Computed values

Q: What does DFT-r2SCAN give for a Zn atom (neighbours O at 1.92, 1.98 and 2.14 Å; H at 1.64 Å; nearest metal Zn at 2.72 Å; 1.64 Å from the defect) at an O vacancy holding one H (charge -1; as H on metal; the missing O was bonded to 2 In, 1 Ga and 1 Zn; nearest metals In at 1.6 Å, In at 2.0 Å, Zn at 2.2 Å, Ga at 3.3 Å and Ga at 3.4 Å) in amorphous InGaZnO4 (remark: not checked against measurements; a learned potential made the glass; metals trap two of the electrons, and in HSE06 such forms are almost never as stable as charge +1; without the cell's charged background, about 0.2 eV higher per unit of positive charge; with the core hole its sign may differ)?
A: The Zn 1s binding energy shift in the initial-state approximation, relative to the Zn mean in the pristine film is 0.42 eV and the initial-state ΔBE(Zn 1s) vs. the same atom without the defect is 0.62 eV.